Computed values

Q: What does DFT (PBEsol) give for Ba₂BiNbO₆ (space group P4/mmm, no. 123)?
A: The lattice parameter a is 4.279 angstrom, the unit cell dimension c is 8.547 angstrom, the calculated density is 7.135 g/cm^3, the mean nearest-neighbour (NN) spacing is 2.246 angstrom, the distance from barium to the closest atom in its first coordination shell is 3.009 angstrom and the maximum distance from Ba to its first-shell neighbors is 3.039 angstrom.

Q: What does r2SCAN meta-GGA give for In₃GaTe₂Se₂ (space group F222, no. 22) (+2% [001] uniaxial strain)?
A: The lattice parameter a is 7.005 angstrom, the lattice parameter b is 11.53 angstrom, the unit cell dimension c is 12.02 angstrom, the calculated density is 5.658 g/cm^3, the mean nearest-neighbour (NN) spacing is 2.888 angstrom and the distance from indium to the closest atom in its first coordination shell is 2.624 angstrom.

Task: estimate the DFT-LDA result for BaSrZr2O6 (space group Pmm2).
Answer: lattice parameter a 4.125 angstrom, lattice parameter b 8.240 angstrom, unit cell dimension c 4.145 angstrom, calculated density 5.933 g/cm^3, mean nearest-neighbour (NN) spacing 2.192 angstrom and distance from zirconium to the closest atom in its first coordination shell 2.028 angstrom

Q: What does DFT (PBEsol) give for AgCu₂Sn (space group Amm2, no. 38) (biaxial ε∥ = +2%, (100) plane)?
A: The lattice parameter a is 4.283 angstrom, the lattice parameter b is 5.777 angstrom, the unit cell dimension c is 10.16 angstrom, the calculated density is 9.347 g/cm^3, the mean nearest-neighbour (NN) spacing is 2.673 angstrom and the distance from silver to the closest atom in its first coordination shell is 2.688 angstrom.

Q: What does DFT (PBE) give for In₂Ga₃P₄As (space group Imm2, no. 44) (biaxial ε∥ = -0.8%, (010) plane)?
A: The lattice parameter a is 4.017 angstrom, the lattice parameter b is 4.068 angstrom, the unit cell dimension c is 28.54 angstrom, the calculated density is 4.541 g/cm^3, the mean nearest-neighbour (NN) spacing is 2.453 angstrom and the distance from indium to the closest atom in its first coordination shell is 2.535 angstrom.

Q: What does DFT (PBE) give for LiAg (space group P3m1, no. 156) (+3% [112̄0] uniaxial strain)?
A: The lattice parameter a is 2.897 angstrom, the unit cell dimension c is 9.434 angstrom, the calculated density is 5.411 g/cm^3, the mean nearest-neighbour (NN) spacing is 2.759 angstrom, the distance from silver to the closest atom in its first coordination shell is 2.759 angstrom and the maximum distance from Ag to its first-shell neighbors is 3.022 angstrom.
Experimentally, unstrained LiAg (CsCl type, Pm-3m) has a density of 5.99 g/cm³.

Q: What does DFT (PBE) give for HfWO₅ (space group Pc, no. 7)?
A: The lattice parameter a is 3.891 angstrom, the lattice parameter b is 3.892 angstrom, the unit cell dimension c is 13.34 angstrom, the calculated density is 7.389 g/cm^3, the mean nearest-neighbour (NN) spacing is 1.892 angstrom and the conventional unit-cell parameter β is 100.1 °.

Q: What does DFT (PBE) give for Fe3Co (space group Cmmm) (+1.5% uniaxial strain along [010])?
A: The lattice parameter a is 2.819 angstrom, the lattice parameter b is 4.089 angstrom, the unit cell dimension c is 8.041 angstrom, the calculated density is 8.114 g/cm^3, the mean nearest-neighbour (NN) spacing is 2.449 angstrom and the distance from iron to the closest atom in its first coordination shell is 2.442 angstrom.

Q: What does DFT (PBEsol) give for Mn₃Fe₃Sn₂ (space group P6̄m2, no. 187) (biaxial ε∥ = +1%, (0001) plane)?
A: The lattice parameter a is 5.446 angstrom, the unit cell dimension c is 4.162 angstrom, the calculated density is 8.852 g/cm^3, the mean nearest-neighbour (NN) spacing is 2.503 angstrom, the distance from manganese to the closest atom in its first coordination shell is 2.437 angstrom and the maximum distance from Mn to its first-shell neighbors is 3.009 angstrom.

Q: What does DFT (PBE) give for SnSi₃C₂Ge₂ (space group Cm, no. 8) (-2% [100] uniaxial strain)?
A: The lattice parameter a is 11.77 angstrom, the lattice parameter b is 3.631 angstrom, the unit cell dimension c is 6.392 angstrom, the calculated density is 4.578 g/cm^3, the mean nearest-neighbour (NN) spacing is 2.076 angstrom and the distance from silicon to the closest atom in its first coordination shell is 1.877 angstrom.

Task: estimate the DFT (PBEsol) result for YSc₂InN₄ (space group R3̄m, no. 166).
Answer: lattice parameter a 3.279 angstrom, unit cell dimension c 31.71 angstrom, calculated density 5.900 g/cm^3, mean nearest-neighbour (NN) spacing 2.284 angstrom, distance from yttrium to the closest atom in its first coordination shell 2.372 angstrom and maximum distance from Y to its first-shell neighbors 2.372 angstrom

Task: estimate the DFT (PBE) result for InGaPSb (space group P3m1, no. 156) (biaxial ε∥ = -0.8%, (0001) plane).
Answer: lattice parameter a 4.239 angstrom, unit cell dimension c 7.197 angstrom, calculated density 5.000 g/cm^3, mean nearest-neighbour (NN) spacing 2.585 angstrom, distance from phosphorus to the closest atom in its first coordination shell 2.534 angstrom and maximum distance from P to its first-shell neighbors 2.573 angstrom